Simulation summary

| crystal | space group | system | functional | remark | transverse orbital magnetoresistance Δρ/ρ (averaged over three axes, with field times mean free path at 100 T nm) [%] | transverse orbital magnetoresistance Δρ/ρ (averaged over three axes, with field times mean free path at 1000 T nm) [%] | longitudinal orbital magnetoresistance Δρ/ρ (averaged over three axes, with field times mean free path at 100 T nm) [%] | longitudinal orbital magnetoresistance Δρ/ρ (averaged over three axes, with field times mean free path at 1000 T nm) [%] |
|---|---|---|---|---|---|---|---|---|
| tetragonal Hf2PdH2 | I4/mmm, no. 139 | cell and coordinates from the r²SCAN meta-GGA | LAK + Boltzmann transport with a constant mean free path | not checked against measurements | 1.0 | 31 | 0.55 | 14 |
| B2 YRh | Pm-3m | r2SCAN structure | HSE06 + Boltzmann transport with a constant mean free path | not checked against measurements | 3.4 | 64 | 0.31 | 4.0 |
| ScAg4 | I4/m | r2SCAN structure | LAK + Boltzmann transport with a constant mean free path | not checked against measurements | 1.2 | 31 | 0.71 | 16 |
| YAg | Pm-3m | r2SCAN structure | r2SCAN+SOC + Boltzmann transport with a constant mean free path | not checked against measurements | 0.50 | 19 | 0.14 | 3.3 |
| cubic Cd3In | Pm-3m, no. 221 | cell and coordinates from the r²SCAN meta-GGA | PBEsol + Boltzmann transport with a constant mean free path | not checked against measurements; the lattice has imaginary phonons at 295 K in one or more functionals | 2.4 | 51 | 1.8 | 33 |
| PtSn4-type IrSn4 | - | relaxed using the r2SCAN functional, c the shortest axis and b the longest | PBEsol + Boltzmann transport with a constant mean free path | not checked against measurements | 3.4 | 66 | 1.9 | 28 |
| Zr2CuSi4 | Cmcm | r2SCAN structure, axes c < a < b | r2SCAN+SOC + Boltzmann transport with a constant mean free path | not checked against measurements | 3.2 | 82 | 1.2 | 18 |
| hexagonal Nb5Ge3 | - | cell and coordinates from the r²SCAN meta-GGA | HSE06 + Boltzmann transport with a constant mean free path | not checked against measurements | 4.5 | 81 | 2.3 | 41 |
| tetragonal LaAuAl3 | I4mm, no. 107 | cell and coordinates from the r²SCAN meta-GGA | HSE06 + Boltzmann transport with a constant mean free path | not checked against measurements | 0.61 | 22 | 0.20 | 7.1 |
| hexagonal BaNi2Al9 | P6/mmm, no. 191 | cell and coordinates from the r²SCAN meta-GGA | PBEsol + Boltzmann transport with a constant mean free path | not checked against measurements | 2.8 | 57 | 1.3 | 21 |
| hexagonal HfRhSn | P-62c, no. 190 | cell and coordinates from the r²SCAN meta-GGA | r2SCAN+SOC + Boltzmann transport with a constant mean free path | not checked against measurements | 1.2 | 50 | 0.72 | 28 |
| Td-WTe2 | - | r2SCAN-optimized geometry with lattice parameters a < b < c | r2SCAN + Boltzmann transport with a constant mean free path | not checked against measurements; without dispersion, so weakly bound layers or chains may lie too far apart; its Fermi surface is small, so slight doping could change this greatly | 3.9 | 150 | 1.2 | 13 |
| hexagonal YNb6Sn6 | P6/mmm, no. 191 | cell and coordinates from the r²SCAN meta-GGA | r2SCAN+SOC + Boltzmann transport with a constant mean free path | not checked against measurements | 2.6 | 54 | 0.85 | 12 |
| monoclinic NbSe3 | P2_1/m, no. 11 | after r2SCAN structural relaxation, unit cell with b < a < c | LAK + Boltzmann transport with a constant mean free path | not checked against measurements; without dispersion, so weakly bound layers or chains may lie too far apart | 2.9 | 170 | 1.1 | 26 |
| hexagonal Zr5Sb4 | P6_3/mcm, no. 193 | cell and coordinates from the r²SCAN meta-GGA | r2SCAN+SOC + Boltzmann transport with a constant mean free path | not checked against measurements | 3.6 | 61 | 1.7 | 23 |
| orthorhombic ZrMoGe | Pnma, no. 62 | after r2SCAN structural relaxation, unit cell with b < a < c | LAK + Boltzmann transport with a constant mean free path | not checked against measurements | 3.2 | 82 | 1.3 | 27 |